Computed values

Q: What does HSE06-D3(BJ)//r2SCAN+rVV10 give for the etch step (*Ge)3GeCl + HF(g) → (*Ge)2GeClF + *GeH (HF breaking the Ge-Ge back bond) on Ge(111), with one H on each top Ge atom (1.25 nm² cell) (remark: r2SCAN+rVV10 missed its lab check on barriers)?
A: The reaction barrier with respect to the adsorbed reactant is 2.39 eV, the transition-state energy relative to the separated reactants is 2.11 eV and the reverse reaction barrier is 1.38 eV.

Task: estimate the RPBE//r2SCAN+rVV10 result for the reaction O-H* + O-Zr(OH)3* → (O)2Zr(OH)2* + H2O (condensation; following O-H* + ZrCl4 → O-ZrCl3* + HCl and then O-ZrCl3* + H2O → O-ZrCl2(OH)* + HCl and then O-ZrCl2(OH)* + H2O → O-ZrCl(OH)2* + HCl and then O-ZrCl(OH)2* + H2O → O-Zr(OH)3* + HCl; the grafted Zr is bonded to one O and one OH of the surface) on a-SiO$_{2}$ slab with a surface OH concentration of 4.1 per nm² (periodic cell with a 1.45 nm² cross section) (remark: not checked against measurements; may be largely strain; one patch of a glass that a learned potential made).
Answer: energy barrier 0.74 eV, ΔE‡_rev (adsorbed products → TS) 0.39 eV and overall kinetic barrier (largest E$_{later}$ − E$_{earlier}$ over all pairs of states, counting desorption) 0.74 eV